Calculated properties

ωB97M-V/SMD//B3LYP-D4 with no outer waters gives aqueous [Ru(NH3)(H2O)5]³⁺ (octahedral, doublet) an IAO charge on Ru of 1.41 e, an intrinsic atomic orbital charge on the ammonia ligand of 0.34 e, a mean net charge per inner-sphere water molecule in the intrinsic atomic orbital basis of 0.25 e, a net atomic charge of the most positive H from IAO population analysis of 0.459 e and a spin population on Ru of 0.93.

ωB97M-V/SMD//B3LYP-D4 with no outer waters gives [RuO2(OH)(H2O)2]⁺ dissolved in water (trigonal bipyramidal, singlet) (remark: a closed shell was kept, though an open one is lower) an IAO charge on Ru of 1.84 e, a mean net charge per inner-sphere water molecule in the intrinsic atomic orbital basis of 0.26 e, a q_IAO(OH ligand) of -0.34 e, an average IAO charge per oxo ligand of -0.51 e and a net atomic charge of the most positive H from IAO population analysis of 0.462 e.

ωB97M-V/SMD//B3LYP-D4 with no outer waters gives aqueous-phase [Ru(C6H5O7)(OH)(H2O)2]− (octahedral, doublet, ligand bound by 1 alcohol O and 2 carboxyl O, protonated at carboxyl O; ligand, in any protonation state: citrate) an IAO charge on Ru of 1.30 e, an intrinsic atomic orbital charge on the citrate ligand of -2.08 e, a q_IAO(OH ligand) of -0.56 e, a mean net charge per inner-sphere water molecule in the intrinsic atomic orbital basis of 0.17 e, a net atomic charge of the most positive H from IAO population analysis of 0.440 e and a spin population on Ru of 0.87.